formula; symmetry; case; functional; Ru IS vs. Ru metal [mm/s]; Ru quadrupole interaction eQV_zz [mm/s]; Vzz(Ru) [×10²¹ V/m²]; quadrupole asymmetry parameter for ruthenium
RuCs3F7; P4/mbm, tetragonal; 99Ru Mössbauer parameters; r2SCAN; -0.32; 1.99; 25.6; 0.05